oxygen interstitial (O_i) in amorphous In2O3, site that forms a peroxide in charge state 0, with O–In bond lengths of 2.13 and 2.32 Å for one O and 2.18, 2.20 and 2.47 Å for the other; r2SCAN meta-GGA (remark: a learned potential made the glass; not checked against measurements, and a related check on crystals missed; a single hole may be bound too weakly; one site in one model); (1−/2−) level's depth below the conduction band minimum 0.56 eV; (1−/2−) level relative to the valence band maximum 0.43 eV
C on B's site beside C on N's site in free-standing monolayer h-BN; HSE06 hybrid DFT (remark: the conduction band edge is a weakly bound state; such values missed their lab check); (1+/0) level's depth below the conduction band minimum 5.70 eV
one N atom replacing one O atom in amorphous In-Ga-Zn oxide (In:Ga:Zn atomic ratio 2:2:1), at an O site with original bond lengths of 1.82 and 1.86 Å (Ga–O) and 1.95 Å (Zn–O); DD-PBE0 (remark: a learned potential made the glass; not checked against measurements, and a related check on crystals missed; one site in one model); (1+/1−) level's depth below the conduction band minimum 0.93 eV; (1+/1−) level relative to the valence band maximum 2.51 eV
interstitial H in amorphous InGaZnO4 of low density (5.24 g/cm³), mean over sites; HSE06 hybrid DFT (remark: a learned potential made the glass; not checked against measurements; the RPA puts such levels lower in energy); charge transition level ε(+1/-1) below the CBM with the -1 state restricted to the hydride -0.75 eV
interstitial H in amorphous In-Ga-Zn oxide (In:Ga:Zn = 1:3:6), 154-atom sample no. 4; HSE06 (relaxed in HSE06) (remark: a learned potential made the glass; not checked against measurements; the RPA puts such levels lower in energy); conduction band minimum minus the (+1/-1) transition level from the lowest formation energy over sites in each charge state (only the hydride included for -1) -0.15 eV; trap depth below E_C of the (+1/-1) level, with the energetically preferred site taken for each charge 0.19 eV
O interstitial in amorphous In-Ga-O (In:Ga = 2:1), site that forms a peroxide in charge state 0, with O–In bond lengths of 2.12 and 2.19 Å for one O and 2.22, 2.25 and 2.35 Å for the other; HSE06 (relaxed in HSE06) (remark: a learned potential made the glass; not checked against measurements, and a related check on crystals missed; one site in one model); (0/1−) level's depth below the conduction band minimum 0.09 eV; (1−/2−) level's depth below the conduction band minimum 1.48 eV; (0/2−) level relative to the valence band maximum 1.80 eV; (0/1−) level relative to the valence band maximum 2.49 eV; (1−/2−) level relative to the valence band maximum 1.10 eV
interstitial H in amorphous Ga-Zn oxide (Ga:Zn = 1:1), 162-atom sample no. 8; HSE06 (relaxed in HSE06) (remark: a learned potential made the glass; not checked against measurements; the RPA puts such levels lower in energy); conduction band minimum minus the (+1/-1) transition level from the lowest formation energy over sites in each charge state (only the hydride included for -1) -0.44 eV; trap depth below E_C of the (+1/-1) level, with the energetically preferred site taken for each charge -0.44 eV
intact O2 molecule in the interstitial space of amorphous In–Ga–Zn oxide (In/Ga/Zn = 4/2/3), at a site beside a void where it rests at charge 0 as a triplet O2 molecule, with O bonded to In at 2.51 Å, In at 2.64 Å, and O bonded to no metal; HISS (remark: a learned potential made the glass; not checked against measurements, and a related check on crystals missed; one site in one model); (0/2−) level's depth below the conduction band minimum 0.91 eV; (0/1−) level's depth below the conduction band minimum 1.26 eV; (1−/2−) level's depth below the conduction band minimum 0.56 eV
single O2 molecule in an interstitial position in amorphous 5:1 In-Zn oxide, averaged over void-adjacent sites; HSE06 hybrid DFT (remark: a learned potential made the glass; not checked against measurements, and a related check on crystals missed); (0/2−) level's depth below the conduction band minimum 0.16 eV; (0/1−) level's depth below the conduction band minimum 0.41 eV; (1−/2−) level's depth below the conduction band minimum -0.07 eV
O interstitial in amorphous In-Ga-O (In:Ga = 1:5), at a site where it rests at charge 0 as a peroxide ion, with O bonded to Ga at 1.96 Å, Ga at 1.98 Å, and O bonded to In at 2.06 Å, In at 2.26 Å; HSE06 hybrid DFT (remark: a learned potential made the glass; not checked against measurements, and a related check on crystals missed; a single hole may be bound too weakly; one site in one model); (0/1−) level's depth below the conduction band minimum 0.98 eV; (1−/2−) level's depth below the conduction band minimum 1.81 eV; (0/1−) level relative to the valence band maximum 2.06 eV; (1−/2−) level relative to the valence band maximum 1.22 eV
F on O's site in amorphous In-Zn oxide (In:Zn = 2:1), at an O site originally bonded to Zn at 2.07 Å, Zn at 2.10 Å, In at 2.17 Å, In at 2.32 Å; DD-PBE0 (remark: a learned potential made the glass; not checked against measurements; one site in one model; includes a lasting rearrangement of the glass); (1+/1−) level's depth below the conduction band minimum -1.26 eV
intact O2 molecule in the interstitial space of amorphous In–Ga–Zn oxide (In/Ga/Zn = 5/1/6), site bordering a void, geometry at charge 0: spin-triplet O2, both O atoms without metal bonds; r2SCAN meta-GGA (remark: a learned potential made the glass; not checked against measurements, and a related check on crystals missed; one site in one model; in a larger cell the conduction band may take its electrons); (0/2−) level's depth below the conduction band minimum 0.00 eV; (1−/2−) level's depth below the conduction band minimum -0.40 eV
N on O's site in amorphous In-Ga-Zn oxide (In:Ga:Zn = 2:3:1), at an O site originally bonded to Ga at 1.85 Å, Ga at 2.02 Å, In at 2.09 Å; HSE06 (relaxed in HSE06) (remark: a learned potential made the glass; not checked against measurements, and a related check on crystals missed; the RPA puts such levels lower in energy; one site in one model; includes a lasting rearrangement of the glass); (1+/1−) level's depth below the conduction band minimum 0.60 eV
Cl on O's site in amorphous In-Ga-Zn oxide (In:Ga:Zn = 3:1:1), at an O site originally bonded to Zn at 1.96 Å, Zn at 2.06 Å, In at 2.08 Å, Zn at 2.14 Å; HSE06 (relaxed in HSE06) (remark: a learned potential made the glass; not checked against measurements; one site in one model; the ion has left its site, so it's more like an interstitial near a neutral vacancy); (1+/1−) level's depth below the conduction band minimum -0.84 eV
O interstitial in amorphous Ga-Zn-O (Ga:Zn = 5:1), site whose q = 0 optimized structure is a peroxide, cation distances 2.00 Å (Ga) and 2.32 Å (Zn) for one O, 1.89 and 1.93 Å (both Ga) for the other; HSE06 hybrid DFT (remark: a learned potential made the glass; not checked against measurements, and a related check on crystals missed; a single hole may be bound too weakly; one site in one model); (0/1−) level's depth below the conduction band minimum 1.12 eV; (1−/2−) level's depth below the conduction band minimum 2.28 eV; (0/1−) level relative to the valence band maximum 2.21 eV; (1−/2−) level relative to the valence band maximum 1.04 eV
single O2 molecule in an interstitial position in amorphous 3:1 In-Ga oxide, site bordering a void, geometry at charge 0: spin-triplet O2, both O atoms without metal bonds; HSE06 (relaxed in HSE06) (remark: a learned potential made the glass; not checked against measurements, and a related check on crystals missed; one site in one model); (1−/2−) level's depth below the conduction band minimum 0.34 eV